Computed values

crystal; case; functional; remark; log10 of the defect's diffusivity in cm²/s (at 300 °C, Fermi level at the conduction band minimum, with trapping at charge -1)
interstitial H in amorphous InGaZnO4 (cooled at 270 K/ps); 168-atom sample no. 6; DD-PBE0 + transition-state theory with r²SCAN prefactors; "a learned potential made the glass; the activation energy is too high, to judge by measurements"; -13.5